MgCdZnS3 (Imm2) by DFT (r2SCAN) -> CBM effective mass 0.21 mₑ